Calculated properties

[r²SCAN ΔSCF] α-quartz SiO2 in P3221, interstitial sodium atom neighboring aluminum on the silicon site (Na_{i}–Al_{Si}), charge 0, atom: O with 1 Si at 1.59 Å, 1 Al at 1.76 Å and 1 Na at 2.16 Å, 1.8 Å from the defect (remark: such values missed their lab check): O 1s core-level shift (CLS) referenced to the ideal bulk crystal = -0.95 eV, O 1s initial-state CLS vs. defect-free bulk = -0.86 eV, ΔE_B(O 1s) due to final-state effects (vs. the pristine host) = -0.09 eV
[PBEsol ΔSCF on HSE06 geometries] a-Al2O3 on a-In3GaZn2O8, O atom (bonded to 3 Al at 1.74 to 1.84 Å; 2.9 Å from the defect's centre; 1.6 Å into the amorphous Al2O3 from the interface) at an O vacancy with added 2 F (charge 0; 0.7 Å into the amorphous In3GaZn2O8 from the interface) in a stack (remark: atoms' shifts narrowly missed their lab check; one small model of the interface): E_B(O 1s, with defect) − E_B(O 1s, same atom without defect) = -0.55 eV, O 1s core-level shift in the initial-state approximation, with respect to the same atom in the absence of the defect = -0.60 eV, final-state component of the O 1s CLS vs. the same atom in the defect-free cell = 0.05 eV
[PBEsol ΔSCF on HSE06 geometries] HfO2/SiO2 gate stack on Si(001), O atom (bonded to 3 Hf at 2.01 to 2.21 Å; 0.3 Å from the defect's centre; 3.2 Å into the amorphous HfO2 from the SiO2/HfO2 interface nearest the channel's upper face) at an O vacancy (charge +2; 3.5 Å into the amorphous HfO2 from the SiO2/HfO2 interface nearest the channel's upper face) in a stack (remark: atoms' shifts narrowly missed their lab check; one small model of the interface; atoms move off their sites; the defect has rebonded away from its first site; a final state kept from drawing electrons into an empty level; includes this model's interface dipole): O 1s core-level shift relative to the mean binding energy inside the defect-free amorphous SiO2 on the channel's upper face = -1.02 eV, initial-state term of the O 1s binding-energy shift relative to the average line in the amorphous SiO2 on the channel's top face without the defect = 0.28 eV, final-state effect on the O 1s core-level shift relative to the mean O 1s line of pristine amorphous SiO2 on the channel's upper face = -1.30 eV
[r²SCAN ΔSCF on r²SCAN+rVV10 geometries] W(110), with half a layer of O in threefold hollows (2×1), O atom (in C5MoO5; bonded to C; one of 5 alike) of reacted Mo(CO)6 (split into C5MoO5 (on O) and CO (on W)), coverage 0.88 per nm² (remark: not checked against measurements; other products may be lower): O 1s XPS chemical shift (work function of the adsorbate-free surface added) from O bound to C in gas-phase molybdenum hexacarbonyl = -2.19 eV, initial-state part of the O 1s shift (relative to O bonded to C in gaseous hexacarbonylmolybdenum, after adding the adsorbate-free surface's work function) = -0.14 eV, final-state (screening) part of the O 1s shift (relative to O bonded to C in gaseous hexacarbonylmolybdenum, after adding the adsorbate-free surface's work function) = -2.05 eV
[PBEsol ΔSCF on HSE06 geometries] a-Al2O3 on a-InGaZnO4, O atom (bonded to 3 Ga at 1.88 to 1.98 Å; 2.3 Å from the defect's centre; 4.1 Å into the amorphous InGaZnO4 from the interface) at N on O's site with added H (charge +5; spin moment 1 μB; 3.7 Å into the amorphous InGaZnO4 from the interface) in a stack (remark: atoms' shifts narrowly missed their lab check; one small model of the interface; the mean of any spin-split line; includes a wider rearrangement of the stack; an unsure alignment; atoms move off their sites): E_B(O 1s, with defect) − E_B(O 1s, same atom without defect) = 1.11 eV
[PBEsol ΔSCF on r²SCAN geometries] rutile GeO2 in P42/mnm, iridium on the germanium site (Ir_{Ge}), charge -1, atom: O with 2 Ge at 1.84 to 1.85 Å and 1 Ir at 2.01 Å, 2.0 Å from the defect (remark: such values missed their lab check): O 1s core-level shift (CLS) referenced to the ideal bulk crystal = -0.58 eV
[HSE06 ΔSCF] amorphous HfO2 on amorphous In3GaZn2O8, O atom (bonded to 1 Zn at 1.98 Å, 1 Hf at 2.01 Å and 1 In at 2.11 Å; 6.5 Å from the defect's centre; 0.7 Å into the amorphous In3GaZn2O8 from the interface) at an O vacancy with added 2 H (charge +4; 0.3 Å into the amorphous In3GaZn2O8 from the interface) in a stack (remark: atoms' shifts narrowly missed their lab check; one small model of the interface; includes a wider rearrangement of the stack; the passivant doesn't stay bonded at the defect): O 1s core-level shift with respect to the mean binding energy in the interior of a-In3GaZn2O8 without the defect = 0.42 eV
[HSE06 ΔSCF on r²SCAN geometries] amorphous In-Zn oxide (In:Zn = 2:1), hydroxyl's O at interstitial H (charge +1) (remark: a learned potential made the glass; without the cell's charged background, about 0.2 eV higher per unit of positive charge; some sites aren't minima in HSE06; some sites include a lasting rearrangement of the glass): O 1s core-level binding energy shift relative to the O average in the defect-free film, averaged over the 3 sites bonded to 1 In and 1 Zn = 1.37 eV, O 1s core-level binding energy shift relative to the O average in the defect-free film, averaged over the 4 sites bonded to 1 In and 2 Zn = 1.70 eV